| crystal | symmetry | theory | formation energy [eV/atom] |
|---|---|---|---|
| yttrium scandium nitride Y2ScN2 | Cm, no. 8 | PBEsol | -1.5 |